Simulation summary

interstitial-type H defect near the interface of an orthorhombic Hf₀.₅Zr₀.₅O₂(100) layer on non-crystalline SiO₂, 2.3 Å from interface 1 on the orthorhombic Hf₀.₅Zr₀.₅O₂ side, q = +1: bonded to 1 O, q = -1: bonded to 1 Si / HSE06 (remark: one site in one model; a metastable level; the H stays a proton, with its electrons on the stack's own atoms; its depth differs with its charge; this method missed its lab check) / thermodynamic transition level ε(0/-1) relative to the valence band maximum of amorphous SiO₂: 2.35 eV / trap depth below the conduction band of amorphous SiO₂, 0/-1 transition: 5.12 eV